Computed values

ordered Cs0.5Rb1.5MgVF6 [P6_3/mmc, No. 194], face: (1 0 1); r²SCAN; E_surf of the energetically most favourable (101) termination 0.29 J/m2